Calculated properties

| crystal | method | first reactant's reacting Hf–F bond length [Å] | MBO of the reacting Hf–F bond in reactant 1 | Hirshfeld charge of Hf in the first reactant [e] | H–N bond length (reacting bond, second reactant) [Å] | BO_Mayer(H–N) of the reacting bond in reactant 2 |
|---|---|---|---|---|---|---|
| gas-phase reaction Hf(NH2)3F + NH3 → Hf(NH2)4 + HF | ωB97X-D3(BJ) | 1.94 | 0.96 | 0.84 | 1.01 | 1.00 |